DFT results

With DFT-HSE06, we obtain for a vacancy–F defect pair (V_{Si}–Fᵢ) in 4H-SiC (4H polytype, charge 0, spin 3/2, on the hexagonal site of Si, about Cs symmetry, nucleus: F with 1 C at 1.44 Å, part of the defect, 2.45 Å from the atom with the most spin) (remark: a state with opposed spins is lower; not HSE06's ground state; in a test radical the isotropic part was over 25% off the all-electron value) a ¹⁹F hyperfine A-tensor eigenvalue with the smallest absolute value of 324 MHz, a middle-magnitude ¹⁹F HFC tensor principal component of 372 MHz, a largest-magnitude ¹⁹F HFC tensor principal component of 379 MHz and a core-electron contribution A1c to the ¹⁹F Fermi contact term of -26.6 MHz.
Calculations on YRe₄Si₂ [P4₂/mnm, tetragonal] (structure optimized with r2SCAN) with r2SCAN + Boltzmann transport with a constant relaxation time (remark: this method missed its lab check on Hall coefficients for a constant mean free path; so anisotropic that a polycrystal's value can lie far from the mean) yield an ordinary low-field Hall coefficient RH for B ∥ a at 295 K (negative for electrons) of 1.30 ×10⁻¹⁰ m³/C, an ordinary weak-field Hall coefficient at 295 K with the field along the c axis (negative for electron-like carriers) of 0.051 ×10⁻¹⁰ m³/C and a direction-averaged initial slope dρ_H/dB of the ordinary Hall resistivity at 295 K (negative if electron-like) of 0.883 ×10⁻¹⁰ m³/C.
Calculations on the reaction Hf(MeCp)2Me(OMe) → C14H19HfO* + H* (by C-H scission, with the H going to the surface's N; Hf(MeCp)2Me(OMe) = methoxo(methyl)bis(methylcyclopentadienyl)hafnium) on clean TiN(100) (1.16 nm² of surface per supercell) with rev-vdW-DF2//r2SCAN+rVV10 (remark: r2SCAN+rVV10 missed its lab check on barriers) yield an activation energy Ea referenced to the adsorbed state of 1.05 eV and a TS energy relative to separated reactants of 0.00 eV.
With r2SCAN+rVV10, we obtain for antipolar Pbca-HfO₂ with 1.56% O-site vacancies that are not charge-compensated (lattice-matched to the (111) plane of the polar phase at 0% biaxial strain, in its own lowest-energy orientation, Hf₃₂O₆₃ supercell) (remark: not checked against measurements) an energy above the polar Pca2_1 film of -19.5 meV per formula unit.
With rev-vdW-DF2, we obtain for Mo/N-terminated β-Mo₂N(001) with adsorbed Mo(NH)Br₃ (remark: the program warned about an electronic state) a shortest adsorbate-surface Mo-Mo bond length of 2.83 Å, a shortest Br-Mo distance (adsorbate Br, surface Mo) of 2.63 Å, a shortest N-Mo distance (adsorbate N, surface Mo) of 2.01 Å, a maximum Mo-Br bond length within the adsorbate of 2.65 Å, a Mo-N bond length of the adsorbed species of 1.87 Å and a N-H bond length of the adsorbed species of 1.03 Å.
With a collision-limit estimate on r2SCAN-D4//PBE0-D3(BJ), we obtain for the gas-phase reaction SiH3(OH) → SiH2(OH) + H (remark: not checked against measurements) a log10 of an upper bound on the high-pressure rate constant in s⁻¹ at 200 °C of -23.6, a log10 of an upper bound on the high-pressure rate constant in s⁻¹ at 300 °C of -16.5 and a log10 of an upper bound on the high-pressure rate constant in s⁻¹ at 400 °C of -11.5.
With HSE06 on r2SCAN geometries, we obtain for an O atom (bonded to 2 In and 1 Ga; 3.06 Å from the defect) at an O vacancy holding one H (charge -1; as H on metal; the missing O was bonded to 4 In; nearest metals Ga at 1.7 Å, In at 1.7 Å, In at 1.8 Å, In at 3.2 Å and Zn at 3.6 Å) in amorphous In-Ga-Zn oxide (In:Ga:Zn = 4:1:1) (remark: such values missed their lab check; a learned potential made the glass; it may ionize in a larger cell; metals trap two of the electrons, and in HSE06 such forms are almost never as stable as charge +1; the sign means little, as η is near 1) a ¹⁷O C_Q of -3.68 MHz.
Calculations on a two-atom system of uncharged Tc and Sn in free space (lowest unrestricted SCF solution located) with scalar-relativistic CCSD(T) (remark: unlike r2SCAN's) yield a net number of unpaired spins at a separation of 1.5 Å of 1.
With DFT-r2SCAN, we obtain for a Zn atom (bonded to 5 O; to 4 O without the defect; 2.62 Å from the defect) at an O vacancy holding two H (charge +2; as one H on metal and a hydroxyl; the missing O was bonded to 2 Ga and 1 Zn; nearest metals Ga at 1.7 Å, Ga at 2.1 Å, Zn at 2.2 Å, Zn at 3.3 Å and Zn at 3.5 Å) in amorphous Ga-Zn-O with Ga:Zn = 1:1 (remark: not checked against measurements; a learned potential made the glass; without the cell's charged background, about 0.2 eV higher per unit of positive charge; with the core hole its sign may differ) an initial-state ΔBE(Zn 1s) vs. the Zn mean in the defect-free film of 0.09 eV and an initial-state Zn 1s core-level binding energy shift relative to the same atom in the defect-free structure of -0.27 eV.
With DFT-HSE06, we obtain for an interstitial N atom (Nᵢ) in wurtzite ZnO (lowest-energy configuration for each charge state) (remark: not checked against measurements) a change in defect formation energy at -1.5% volumetric strain under hydrostatic deformation, charge state +1, Fermi level at the VBM of 207 meV, a change in defect formation energy at +1.5% volumetric strain under hydrostatic deformation, charge state +1, Fermi level at the VBM of -202 meV, an E_form(ε_biax = -2%) − E_form(ε_biax = 0), (001) plane, q = +1, EF = EV of 313 meV, an E_form(ε_biax = +2%) − E_form(ε_biax = 0), (001) plane, q = +1, EF = EV of -332 meV, a ΔE_form (-1% strain, uniaxial stress ∥ [100], q = +1, EF at VBM, most stable orientation) of 44 meV and a ΔE_form (+1% strain, uniaxial stress ∥ [100], q = +1, EF at VBM, most stable orientation) of -39 meV.
With r2SCAN+rVV10, we obtain for Pca2₁ ZrO₂ with 3.12% Zn on cation sites, compensated by vacancies on 1.56% of O sites (Zr₃₁ZnO₆₃ SQS (one configuration), (001) film, in-plane strain -2% biaxial, single domain, long axis labelled 1, polarization axis labelled 3 with its sense taken from the fluorite parent) (remark: not checked against measurements) a piezoelectric modulus e31 of -0.89 C m⁻², a piezoelectric modulus e32 of -2.30 C m⁻², a piezoelectric modulus e15 of -0.06 C m⁻² and a piezoelectric modulus e24 of 0.82 C m⁻².
With DD-PBE0, we obtain for O interstitial in amorphous In-Ga-Zn-O (In:Ga:Zn = 5:1:6) (at a site where it rests at charge 0 as a peroxide ion, with O bonded to In at 2.24 Å, In at 2.31 Å, Zn at 2.42 Å, and O bonded to In at 2.20 Å, In at 2.31 Å, In at 2.35 Å, Fermi level at the conduction band minimum, against ½O2) (remark: a learned potential made the glass; not checked against measurements, and a related check on crystals missed; one site in one model) an E_form, charge state 0 of 0.21 eV and an E_form, charge state -2 of -1.64 eV.
With ωB97X-D3(BJ), we obtain for gaseous Si(NCO) (name: (isocyanato)silicon) a distance between Si and N of 1.709 Å.
Calculations on interstitial-type H defect near the boundary of non-crystalline Al₂O₃ on non-crystalline InGaZnO₄ (depth of 4.5 Å in amorphous InGaZnO₄ from interface 1, 1 O neighbor(s) in charge state +1, 1 Ga neighbor(s) in charge state -1) with TASK (remark: one site in one model; the glass itself may hold the carrier; its depth differs with its charge; the same calculation in HSE06 missed its lab check) yield a defect level (+1/-1) above EV of a-InGaZnO₄ of 2.36 eV.
With RPBE on rescaled r2SCAN geometries, we obtain for an isolated [100] nanowire with a diameter of 1.3 nm, made of Al₃Sc [Pm3̄m, cubic] (32 atoms/cell, cell formula Al₂₄Sc₈) (remark: not checked against measurements) a per-atom excess energy E_exc vs. bulk (0 K) of 0.471 eV atom⁻¹ and an effective surface energy γ_eff at 0 K (excess energy per nominal area) of 1.41 J/m^2.
With DFT-r2SCAN, we obtain for a Zn atom occupying a Be lattice site (Zn_{Be}) in wurtzite BeO (charge state q = 0) an off-centre shift of zinc relative to the lattice site of 0.00 Å.